DFT results

RPBE run on inverse spinel NiFe₂O₄ (Imma) (remark: in the model cell's axes, which needn't be the real crystal's) finished: elastic modulus C11 = 249 GPa, elastic modulus C12 = 102 GPa, elastic modulus C13 = 120 GPa, elastic modulus C33 = 223 GPa, elastic modulus C44 = 65.7 GPa, elastic modulus C66 = 49.1 GPa
RPBE run on Mg₇Si₄O₁₄(OH)₂ (C2) (remark: in the model cell's axes, which needn't be the real crystal's) finished: elastic modulus C11 = 210 GPa, elastic modulus C12 = 50.6 GPa, elastic modulus C13 = 69.2 GPa, elastic modulus C33 = 238 GPa, elastic modulus C44 = 72.3 GPa, elastic modulus C66 = 68.6 GPa
PBEsol run on NaBH₄ (P4₂/nmc) (remark: in the model cell's axes, which needn't be the real crystal's) finished: elastic modulus C11 = 42.6 GPa, elastic modulus C12 = 8.5 GPa, elastic modulus C13 = 11.8 GPa, elastic modulus C33 = 45.5 GPa, elastic modulus C44 = 9.4 GPa, elastic modulus C66 = 9.0 GPa